Compound & Space group & Theory & Remark & Energy of formation [eV/atom] \\
\hline
Na$_2$NiBr$_5$ & I4mm & r2SCAN & doubtful: it relaxed to a cell whose proportions differ from the given one's by over 8% & -1.13 \\